PBEsol predicts that the (110) surface of NiAg2Al5 (Pmm2) (4.7 Å film) has a near-Fermi-level density of states (DOS, window half-width ≈ 0.2 eV) of 0.353 states/eV per atom.

PBEsol predicts that the (001) facet of fcc Ti (4.1 Å film) has a near-Fermi-level density of states (DOS, window half-width ≈ 0.2 eV) of 1.401 states/eV per atom.

PBEsol predicts that the (100) facet of NiHfSi₂ (Pmn2₁) (7.7 Å film) has a near-Fermi-level density of states (DOS, window half-width ≈ 0.2 eV) of 0.378 states/eV per atom.

r2SCAN predicts that the (110) facet of inverse Heusler CoMn₂Si (7.9 Å film) has a near-Fermi-level density of states (DOS, window half-width ≈ 0.2 eV) of 0.660 states/eV per atom, a spin polarization around the Fermi energy of -35.35 % and a largest single-site spin moment (m_max) of 3.591 μ_B.

r2SCAN predicts that ordered Ta₀.₅Nb₀.₅Ru (P4/mmm) has a near-Fermi-level density of states (DOS, window half-width ≈ 0.2 eV) of 0.795 states/eV per atom and a mean Fermi velocity ⟨v_F⟩ of 4.242 10⁵ m/s.

PBE predicts that the (110) facet of SnZnIrRu (P4mm) (4.4 Å film) has a near-Fermi-level density of states (DOS, window half-width ≈ 0.2 eV) of 1.073 states/eV per atom.

PBE gives the (0001) facet of Fe₃Re (P6₃/mmc) (6.1 Å film) (remark: doubtful) a near-Fermi-level density of states (DOS, window half-width ≈ 0.2 eV) of 1.038 states/eV per atom, a spin polarization around the Fermi energy of -31.62 % and a largest single-site spin moment (m_max) of 1.997 μ_B.

LDA gives the (110) facet of α-Ta (9.4 Å film) a near-Fermi-level density of states (DOS, window half-width ≈ 0.2 eV) of 1.326 states/eV per atom.

Measurements on MnCo2Si (Fm-3m) find an ordered moment of 3.57 μB (Heusler, for Mn). PBEsol predicts that Heusler MnCo2Si (Fm-3m) has a near-Fermi-level density of states (DOS, window half-width ≈ 0.2 eV) of 0.300 states/eV per atom, a mean Fermi velocity ⟨v_F⟩ of 5.189 10⁵ m/s, a spin polarization around the Fermi energy of 97.04 % and a largest single-site spin moment (m_max) of 2.932 μ_B.

WC gives the (001) facet of rock-salt TaC (8.9 Å film) a near-Fermi-level density of states (DOS, window half-width ≈ 0.2 eV) of 0.317 states/eV per atom.

PBEsol predicts that the (112̄0) facet of ZnCuSTe (R3m) (5.7 Å film) has a near-Fermi-level density of states (DOS, window half-width ≈ 0.2 eV) of 0.554 states/eV per atom.

PBE predicts that the (010) surface of Na2Au2PbGe (Cm) (4.6 Å film) has a near-Fermi-level density of states (DOS, window half-width ≈ 0.2 eV) of 0.253 states/eV per atom.